fluorine substituting for oxygen in amorphous Ga₂O₃, relative to half a molecule each of F₂ and O₂, electron chemical potential at the CBM, O site originally bonded to Ga at 1.81, 1.87 and 1.92 Å by HISS (remark: a learned potential made the glass; not checked against measurements; one site in one model; includes a lasting rearrangement of the glass) → defect formation energy, q = -1 0.00 eV
NiHCl adsorbed on NiAl(110) exposing both Al and Ni atoms by optB88-vdW//rev-vdW-DF2 (remark: the same calculation in rev-vdW-DF2 missed its lab check) → formation energy referenced to solid nickel and HCl gas -0.97 eV